Computed values

[harmonic transition-state theory on RPBE//rev-vdW-DF2] the reaction H2* → 2 H* on Mo(110) precovered with 2.3 C6H6 per nm², 1.75 nm² cell: log10(k_rev/s⁻¹) at 300 °C, per site at unit coverages = 5.7, decadic logarithm of the reactive sticking coefficient at 300 °C in the absence of blocking by the layer = -0.5
[harmonic transition-state theory on r2SCAN+rVV10//rev-vdW-DF2] reaction NH3* + F* → NH2* + HF* on Al-terminated γ-TiAl(110) (remark: the same calculation in rev-vdW-DF2 missed its lab check on barriers; the slab's lower magnetic state isn't used): log10(k_rev/s⁻¹) at 300 °C, per site at unit coverages = 7.5